{"compound": "C", "space_group": "Fd-3m", "system": "vacancy of C, in its lowest form at each charge", "method": "DD-r2SCAN", "remark": "the spin is unsure", "transition level above valence band (+1/0) [eV]": 0.67, "pressure coefficient of the transition level's height above the valence band (+1/0) [meV/GPa]": 1, "pressure coefficient of the transition level's depth below the conduction band (+1/0) [meV/GPa]": 4}
{"compound": "2H-MoTe2 (monolayer, free-standing), defect: CH_Te", "method": "dielectric-dependent range-separated hybrid r2SCAN", "remark": "a charge is only barely stable; such values missed their lab check", "transition level above valence band (+1/0) [eV]": 0.06, "transition level below conduction band (+1/0) [eV]": 1.84, "transition level relative to the vacuum level (+1/0) [eV]": -5.34}
{"compound": "interstitial Al atom in Si-rich hydrogenated amorphous silicon nitride (a-SiN:H) containing 13 at.% H", "system": "averaged over the lowest-energy site in each cell", "method": "PBEsol on r2SCAN geometries", "remark": "not checked against measurements; the glass is a bond-switching model; a charge between them is left out, as it didn't stay on the guest; inside a band", "transition level above valence band (+3/+1) [eV]": -0.36}
{"compound": "Li interstitial inside the layer of free-standing monolayer 2H-WSe2", "method": "dielectric-dependent range-separated hybrid r2SCAN", "remark": "the same atoms are lower as another defect; such values missed their lab check", "transition level above valence band (0/-1) [eV]": 1.82, "transition level below conduction band (0/-1) [eV]": 0.75, "transition level relative to the vacuum level (0/-1) [eV]": -3.94, "transition level above valence band (-1/-2) [eV]": 2.63, "transition level below conduction band (-1/-2) [eV]": -0.06, "transition level relative to the vacuum level (-1/-2) [eV]": -3.13}
{"compound": "zincblende CdS", "system": "Li_Cd", "method": "r2SCAN with HSE06 band edges", "remark": "this method missed its lab check", "transition level above valence band (+1/-1) [eV]": 0.31, "transition level below conduction band (+1/-1) [eV]": 1.80}
{"compound": "m-HfO2", "system": "H_i–Sc_Hf complex, net spin moment: 1 μB for charge +1, 0 μB for charge 0", "method": "DD-r2SCAN", "remark": "the host itself traps this carrier about as well", "transition level above valence band (+1/0) [eV]": 0.83, "transition level below conduction band (+1/0) [eV]": 5.75}
{"compound": "CaF2", "space_group": "Fm-3m", "system": "vacancy of Ca next to interstitial H, in its lowest form at each charge", "method": "r2SCAN", "remark": "not checked against measurements", "transition level above valence band (0/-1) [eV]": 0.54, "pressure coefficient of the transition level's height above the valence band (0/-1) [meV/GPa]": 31, "pressure coefficient of the transition level's depth below the conduction band (0/-1) [meV/GPa]": 36}
{"compound": "2H-MoSe2", "system": "As_i", "method": "r2SCAN+rVV10 with HSE06 band edges", "remark": "a lower state may be missing", "transition level above valence band (+2/-1) [eV]": 0.40, "transition level below conduction band (+2/-1) [eV]": 1.00}
{"compound": "normal spinel MgAl2O4", "system": "Cr_Mg", "method": "G₀W₀@r2SCAN + r2SCAN relaxation energies", "remark": "less sure for a partly filled d or f shell; a charge may not be stable; an unsure finite-size correction; the carriers may be the host's own; the host's gap may be too narrow; not converged with the cell's size; not checked against measurements", "transition level above valence band (+4/+3) [eV]": 0.62}
{"compound": "beta-Si3N4", "space_group": "P63/m", "system": "Nb on Si's site, net spin 0 μB at charge +1 and 1 μB at charge 0", "method": "DD-r2SCAN", "transition level above valence band (+1/0) [eV]": 3.00, "transition level below conduction band (+1/0) [eV]": 3.95}
{"compound": "Pb2ZrTiO6", "space_group": "R3m", "system": "Mo_Pb, 3a site, CN = 9 (O), d_avg = 2.77 Å", "method": "DD-RSH-CAM", "remark": "a lower state may be missing; less sure for a partly filled d or f shell; the carriers may be the host's own; a charge may not be stable", "transition level above valence band (-1/-4) [eV]": 3.69, "transition level below conduction band (-1/-4) [eV]": 0.70}
{"compound": "alpha-Al2O3", "space_group": "R-3c", "system": "Zr_Al, lowest-energy configuration for each charge state", "method": "HSE06", "remark": "not checked against measurements", "transition level above valence band (+1/0) [eV]": 6.15, "pressure coefficient of the transition level's height above the valence band (+1/0) [meV/GPa]": 10, "pressure coefficient of the transition level's depth below the conduction band (+1/0) [meV/GPa]": 41}
{"compound": "Ga-site Sb in free-standing GaS single layer", "method": "rev-vdW-DF2", "remark": "such values missed their lab check", "transition level above valence band (0/-1) [eV]": 2.14, "transition level below conduction band (0/-1) [eV]": 0.29, "transition level relative to the vacuum level (0/-1) [eV]": -4.31, "transition level above valence band (-1/-2) [eV]": 2.90, "transition level below conduction band (-1/-2) [eV]": -0.47, "transition level relative to the vacuum level (-1/-2) [eV]": -3.55}
{"compound": "monoclinic ZrO2", "space_group": "P21/c", "system": "Os on Zr's site, net spin 1 μB at charge +3 and 2 μB at charge +2", "method": "DD-r2SCAN", "remark": "the host itself traps this carrier about as well", "transition level above valence band (+3/+2) [eV]": 0.88, "transition level below conduction band (+3/+2) [eV]": 5.13}
{"compound": "YAG (Y3Al5O12)", "space_group": "Ia-3d", "system": "interstitial Mo", "method": "DD-RSH-CAM", "remark": "a lower state may be missing; less sure for a partly filled d or f shell; the host's gap may be too wide; this method missed its lab check", "transition level above valence band (+2/+1) [eV]": 6.08, "transition level below conduction band (+2/+1) [eV]": 2.01, "transition level above valence band (+1/0) [eV]": 6.72, "transition level below conduction band (+1/0) [eV]": 1.37}
{"compound": "wurtzite GaN", "space_group": "P6_3mc", "system": "Va_N–Va_Ga complex, lowest-energy configuration for each charge state", "method": "r2SCAN", "remark": "not checked against measurements", "transition level above valence band (0/-1) [eV]": 0.65, "pressure coefficient of the transition level's height above the valence band (0/-1) [meV/GPa]": -63, "pressure coefficient of the transition level's depth below the conduction band (0/-1) [meV/GPa]": 99}
{"compound": "adatom of Se on the S face of free-standing Janus 2H-WSSe monolayer", "method": "rev-vdW-DF2", "remark": "such values missed their lab check", "transition level above valence band (+1/0) [eV]": -0.28, "transition level below conduction band (+1/0) [eV]": 2.03, "transition level relative to the vacuum level (+1/0) [eV]": -5.92, "transition level above valence band (0/-1) [eV]": 2.02, "transition level below conduction band (0/-1) [eV]": -0.28, "transition level relative to the vacuum level (0/-1) [eV]": -3.62}
{"compound": "ScAl7N8", "space_group": "Cm", "system": "O_i, chemically ordered alloy", "method": "HSE06", "remark": "a lower state may be missing; a charge may not be stable; the carriers may be the host's own; the host's gap may be too narrow; this method missed its lab check", "transition level above valence band (+2/+1) [eV]": 0.00, "transition level below conduction band (+2/+1) [eV]": 5.37}
{"compound": "added zinc atom in amorphous SiO2 of low density", "system": "averaged over the lowest-energy site in each cell", "method": "r2SCAN+rVV10 on r2SCAN geometries", "remark": "not checked against measurements; the glass is a bond-switching model", "transition level above valence band (+2/+1) [eV]": 2.30, "transition level above valence band (+1/0) [eV]": 2.33}
{"compound": "2H-MoS2", "space_group": "P6_3/mmc", "system": "Ta_Mo", "method": "DD-RSH-CAM", "remark": "spin-orbit coupling matters here, and is left out; may be too deep; less sure for a partly filled d or f shell; this method missed its lab check", "transition level above valence band (0/-1) [eV]": 0.16, "transition level below conduction band (0/-1) [eV]": 1.30}
{"compound": "HfZrO4", "space_group": "Pc", "system": "Mg on Hf's site, net spin 1 μB at charge -1 and 0 μB at charge -2", "method": "HSE06", "remark": "one charge is never the lowest (negative U)", "transition level above valence band (-1/-2) [eV]": 1.09, "transition level below conduction band (-1/-2) [eV]": 4.53}
{"compound": "alpha-quartz SiO2", "space_group": "P3_221", "system": "Va_O–As_Si complex, total magnetic moment 1 μB for q = +2 and 0 μB for q = +1, metastable configuration at q = +2", "method": "DD-r2SCAN", "transition level above valence band (+2/+1) [eV]": 2.10, "transition level below conduction band (+2/+1) [eV]": 8.48}
{"compound": "C-for-Se substitution in suspended single-layer SnSe with puckered (phosphorene-like) structure", "method": "r2SCAN+rVV10", "remark": "depends on the cell's size; one charge is never the lowest in HSE06 (negative U); an unsure charge correction; such values missed their lab check", "transition level above valence band (+2/+1) [eV]": -0.17, "transition level below conduction band (+2/+1) [eV]": 1.56, "transition level relative to the vacuum level (+2/+1) [eV]": -4.83}
{"compound": "single Na adatom on a freestanding 1T-SnS2 monolayer", "method": "r2SCAN+rVV10+SOC", "remark": "a shallow level, mostly set by the cell's size; depends on the cell's size; such values missed their lab check", "transition level above valence band (+1/0) [eV]": 1.57, "transition level below conduction band (+1/0) [eV]": 0.38, "transition level relative to the vacuum level (+1/0) [eV]": -5.54}